Simulation summary

1. Mg2Ta2Ru3Pt (space group Pn-3m, No. 224): DFT-PBE net spin moment 0.00 μ_B/atom